DFT results

KNaPbPN [Pmm2] by DFT (PBE) → density 3.838 g/cm³, mean distance to the nearest neighbour 2.602 Å, mean distance from N to its 4 nearest neighbours 2.394 Å, mean distance from P to its 4 nearest neighbours 2.770 Å
GeN8Si3Zn4 [P1] by DFT-LDA → density 5.349 g/cm³, mean distance to the nearest neighbour 1.811 Å, lattice constant a 5.032 Å, lattice constant b 5.255 Å, lattice constant c 6.228 Å, mean distance from Ge to its 4 nearest neighbours 1.842 Å
LiNaNbO6Ta [R3] by DFT (PBE) → density 5.682 g/cm³, mean distance to the nearest neighbour 1.983 Å, lattice constant a 5.389 Å, lattice constant c 13.94 Å, mean distance from Nb to its 3 nearest neighbours 1.902 Å, mean distance from Ta to its 3 nearest neighbours 1.916 Å
AgH2K3N2 [R3m] by DFT (PBE) → density 2.742 g/cm³, mean distance to the nearest neighbour 1.854 Å, lattice constant a 4.588 Å, lattice constant c 25.43 Å, mean distance from K to its nearest neighbour 2.664 Å, mean distance from Ag to its nearest neighbour 2.661 Å
AlGa2InO8Zn2 [Pm] by DFT-LDA → density 6.010 g/cm³, mean distance to the nearest neighbour 1.923 Å, lattice constant a 5.555 Å, lattice constant b 3.178 Å, lattice constant c 8.643 Å, β of the conventional cell 102.1 °
Ni6CuIn3Au2 [Pmm2] by DFT (PBEsol) → density 10.20 g/cm³, mean distance to the nearest neighbour 2.489 Å, lattice constant a 4.271 Å, lattice constant b 5.041 Å, lattice constant c 8.728 Å, mean distance from In to its 6 nearest neighbours 2.604 Å
GaInO6Y2 [R3] by DFT (PBEsol) → density 5.983 g/cm³, mean distance to the nearest neighbour 2.077 Å, lattice constant a 5.494 Å, lattice constant c 14.60 Å, mean distance from In to its 6 nearest neighbours 2.224 Å, mean distance from Ga to its 6 nearest neighbours 2.042 Å
Li2TaNbO6 [R3] by r2SCAN meta-GGA → density 6.048 g/cm³, mean distance to the nearest neighbour 1.927 Å, mean distance from Nb to its 6 nearest neighbours 1.999 Å, mean distance from Ta to its 6 nearest neighbours 1.999 Å
CdO6P2Zn [R3] by PBE+D3(BJ) → density 3.728 g/cm³, mean distance to the nearest neighbour 1.682 Å, lattice constant a 5.473 Å, lattice constant c 17.30 Å, mean distance from Cd to its 3 nearest neighbours 2.162 Å, mean distance from Zn to its 3 nearest neighbours 2.117 Å
H2MgO5W [P-1] by DFT (PBEsol) → density 4.535 g/cm³, mean distance to the nearest neighbour 1.546 Å, lattice constant a 5.677 Å, lattice constant b 5.826 Å, lattice constant c 6.881 Å, mean distance from W to its 4 nearest neighbours 1.791 Å
Te4WZr [Pmn21] by PBE+D3(BJ) → density 8.351 g/cm³, mean distance to the nearest neighbour 2.777 Å, lattice constant a 3.505 Å, lattice constant b 6.770 Å, lattice constant c 13.16 Å, mean distance from Zr to its 8 nearest neighbours 2.942 Å
HfZrSiGeO8 [I-4] by DFT (PBE) → density 6.648 g/cm³, mean distance to the nearest neighbour 1.808 Å, lattice constant a 4.845 Å, lattice constant c 10.61 Å, mean distance from Ge to its 4 nearest neighbours 1.796 Å, mean distance from Si to its 4 nearest neighbours 1.683 Å
AlFeCoNi [I4/mmm] by DFT (PBEsol) → density 7.402 g/cm³, mean distance to the nearest neighbour 2.441 Å, lattice constant a 4.046 Å, lattice constant c 10.99 Å, mean distance from Fe to its 14 nearest neighbours 2.608 Å, mean distance from Al to its 14 nearest neighbours 2.607 Å
AgPTe3 [C2/m] by DFT (PBE) → density 5.839 g/cm³, mean distance to the nearest neighbour 2.626 Å, lattice constant a 11.99 Å, lattice constant b 7.883 Å, lattice constant c 7.299 Å, β of the conventional cell 120.7 °
ZrTi3O8 [I-42m] by DFT (PBEsol) → density 4.962 g/cm³, mean distance to the nearest neighbour 1.895 Å, lattice constant a 4.840 Å, lattice constant c 10.37 Å, mean distance from Zr to its 4 nearest neighbours 2.071 Å, mean distance from Ti to its 4 nearest neighbours 1.890 Å
Lu2O7ScTa [Ama2] by DFT (PBEsol) → density 8.527 g/cm³, mean distance to the nearest neighbour 2.039 Å, lattice constant a 7.275 Å, lattice constant b 10.16 Å, lattice constant c 7.251 Å, mean distance from Lu to its 6 nearest neighbours 2.279 Å